Calculated properties

Formula; System; Theory; Remark; ΔE (ΔH) relative to AbbA BccB stacking [meV per unit cell]
a parallel bilayer of GaS in AbbA AbbA stacking; under a vertical pressure of 1 GPa, sites lettered from the bottom, anions in capitals; HSE06-D3(BJ) on r2SCAN+rVV10 geometries; "not checked against measurements; sensitive to the layer spacing, which this method didn't relax"; 130.18